Calculated properties

HSE06-D3(BJ)//r2SCAN+rVV10 with a ωB97M-V cluster correction gives the reaction O-H* + GeCl4 → O-GeCl3* + HCl (first ligand exchange) on hydroxylated α-cristobalite SiO2(101) (single silanols, 4.9 OH/nm²) (cell area 1.63 nm²) (remark: r2SCAN+rVV10 missed its lab check on barriers; a higher saddle may lie on the way) a transition-state energy above the adsorbed reactants of 0.84 eV, a transition-state energy relative to the separated reactants of 0.34 eV, a ΔE‡_rev (adsorbed products → TS) of 0.90 eV and a maximum rise in energy from any state to a later one on the full reaction and desorption profile of 0.84 eV.
ωB97M-V//r2SCAN+rVV10 gives the reaction Si-H* + ZrCp(NMe2)3 → Si-Zr(C5H5)(NMe2)2* + HNMe2 (ligand exchange on a hydrogen-ended surface) on Si(100)-(2×1):H, one H per surface dimer atom (1.18 nm² supercell) (remark: not checked against measurements; a lower path may exist) a transition-state energy relative to the adsorbed state of 0.76 eV, a transition-state energy relative to the separated reactants of -0.05 eV, a ΔE‡_rev (adsorbed products) of 0.81 eV and a maximum uphill energy along the full pathway through desorption, from any state to any later one of 0.76 eV.